r2SCAN run on WFeSi (space group F-43m), (331) surface, no spin (remark: may be polar) finished: surface energy per unit area = 3.26 J/m2
r2SCAN+rVV10 run on La2Ac4O6Te3 (space group Fmmm), (001) surface (remark: may be polar) finished: surface energy per unit area = 1.71 J/m2
r2SCAN run on Sc3Rh4In (space group Im-3m), (321) surface finished: surface energy per unit area = 1.90 J/m2
r2SCAN run on Ga5Al5BiSb7As2(-123) surface (space group P1) finished: surface energy per unit area = 0.61 J/m2
r2SCAN+rVV10 run on Mg2CdB2(0001) surface (space group R-3m) finished: surface energy per unit area = 0.99 J/m2
r2SCAN run on MnRhSn(10-13) surface (space group P6_3/mmc) finished: surface energy per unit area = 1.21 J/m2
r2SCAN run on TiW3(001) surface (space group Immm) finished: surface energy per unit area = 3.18 J/m2
r2SCAN run on Mg2AsI6F(1-20) surface (space group P-1) (remark: perhaps lowered by a distortion) finished: surface energy per unit area = 0.11 J/m2